[PET-OMAD-S (machine-learned potential)] Na₃TaSe₄ (space group I-42m): formation energy per atom = -0.89 eV per atom
[r2SCAN+rVV10] RePd₅ (space group Cmmm): near-Fermi-level density of states (DOS, window half-width ≈ 0.2 eV) = 0.851 states/eV per atom
[r2SCAN+rVV10] Ta2WMoCo8 (space group P3m1): calculated E_g = 0.00 eV
[SOGGA] ordered Cd₀.₂₅Zn₀.₇₅S (space group I-42m): volume = 20.3 Å³/atom
[r²SCAN] ordered Mg₀.₅Hg₀.₅Se₀.₂₅Te₀.₇₅ (space group R3m): formation energy per atom = -0.64 eV per atom
[GGA-PBEsol] ordered Cd₀.₅Zn₀.₅Se₀.₂₅Te₀.₇₅ (space group Amm2): directionally averaged hole effective mass (harmonic mean) = 0.138 mₑ, energy relative to the Fmm2 ordering = 7.083 meV/atom
[GGA-PBEsol] NpSO₅, two-dimensional structure, +2.4% biaxial strain in its plane: highest spin magnetic moment among all atomic sites = 0.769 μ_B, E_strain = 4.756 meV/atom, avg. in-plane σ_2D (tension > 0) = 1.077 N/m
[GGA-PBEsol] BeMnS₂ (space group I-42d), at 4.5 GPa: directionally averaged hole effective mass (harmonic mean) = 1.214 mₑ, highest spin magnetic moment among all atomic sites = 3.797 μ_B, median of the energy distribution of optical transitions = 4.638 eV
[B3PW91] Sr₂GeO₂Te₂ (space group C2/m), at 1.5 GPa: calculated E_g = 1.78 eV
[GGA-PBEsol] TaWS₅ (space group C2/c): near-Fermi-level density of states (DOS, window half-width ≈ 0.4 eV) = 0.541 states/eV per atom
[SevenNet-0 (machine-learned potential)] La₂Ir₄GaSn₃ (space group P-4m2): polycrystalline shear modulus in the Voigt-Reuss-Hill approximation = 13.40 GPa, Young's modulus (Voigt–Reuss–Hill average) = 38.75 GPa, elastic stiffness coefficient c11 = 137.7 GPa, elastic stiffness coefficient c12 = 95.63 GPa, elastic stiffness coefficient c13 = 122.3 GPa, elastic stiffness coefficient c33 = 155.6 GPa
[HSE06] Sn₅C₄O (space group R-3m): near-Fermi-level density of states (DOS, window half-width ≈ 0.2 eV) = 0.169 states/eV per atom
[MACE-MPA-0 (machine-learned potential)] NbCo (space group P2/m): volume = 14.3 Å³/atom
[OFR2] Na₂AgRhCl₆ (space group Fm-3m): formation energy per atom = -1.08 eV per atom
[PBEsol0] ZrSn₂Se₃S₃ (space group R3): calculated smallest direct gap = 2.184 eV
[GGA-PBEsol] Ag₂HgGeSOTe₂ (space group P1), +1% biaxial strain in the (001) plane (remark: doubtful): min. Ag–1NN distance = 2.407 Å